DFT results

* GaN [P63mc], Fe migration by the interstitial mechanism, wurtzite, charge +2, unpaired electrons: 4: HSE06 migration barrier (within the (0 0 1) plane) 1.03 eV
* β-Ga2O3, diffusion of O-site F via O vacancies, 3+ charge state: r²SCAN (remark: The guest and the vacancy have formal charges of one sign, so they may repel, and be kept together only by the definition; this method missed its lab check) migration barrier (along [0 1 0]) 1.29 eV